DD-PBE0 on HSE06 geometries run on Si2N2O (Cmc21), F on O's site next to F on O's site, charge -1, spin 1/2, about Cs symmetry (remark: this charge is never the stable one) finished: net spin on all the F atoms = 0.18 electrons, net spin on all the N atoms = 0.20 electrons, net spin on all the O atoms = 0.01 electrons, net spin on all the Si atoms = 0.61 electrons
PBEsol on HSE06 geometries run on HfSiO4 (I4_1/amd, no. 141), O-site F next to Hf-site Y, q = +1, S = 1/2, approximate Cs symmetry finished: net spin on all the F atoms = 0.00 electrons, net spin on all the Hf atoms = -0.02 electrons, net spin on all the O atoms = 1.04 electrons, net spin on all the Si atoms = -0.02 electrons, net spin on all the Y atoms = 0.00 electrons